Q: What does r²SCAN give for monoclinic ordered TaSi0.5Ge1.5 in Cm?
A: The ΔEf is -0.19 eV atom⁻¹.

Q: What does QSGW give for rhombohedral LiN3 in R-3m?
A: The theoretical direct band gap is 8.367 eV.

Task: estimate the GGA-PBEsol result for tetragonal InNaCs2Br2Cl4 in I4/mmm (remark: doubtful: the cell and its end members may not have kept one structure).
Answer: mixing energy relative to Cs2NaInCl6 and Cs2NaInBr6 in the Fm-3m structure 4.883 meV/atom

Q: What does r²SCAN give for LaTeO in I4/mmm?
A: The harmonic average of the effective mass of holes over crystal directions is 0.550 m0.

Q: What does r²SCAN give for monoclinic NbTa3AsN3 in Cm?
A: The ⟨d⟩ from the N site to its 6 NNs is 2.296 Å.

Q: What does GGA-PBEsol give for orthorhombic Pd6Sc2ZrMg3 in Immm?
A: The mean atomic volume is 16.7 A^3/atom.

Q: What does r2SCAN+D4 give for rhombohedral Cd3Be2S3Se2 in R3m (remark: doubtful: it includes the strain energy of another functional's geometry)?
A: The ΔEf is -0.79 eV atom⁻¹.

Task: estimate the GGA-PBEsol result for rhombohedral In2LaNaBr6 in R3.
Answer: Debye temperature (elastic) 99.38 K